Simulation summary

[SCAN] alpha′-FeCo: total magnetic moment per atom = 2.39 μB/atom [observed: saturation moment per atom 2.5 μB (0 K)]
[PET-OMat-S (machine-learned potential)] Cl1 N1 Pt2 [P-4m2], -0.8% equibiaxial strain in (001) (remark: without LO-TO splitting): highest-frequency Γ mode without LO–TO splitting = 712 cm^-1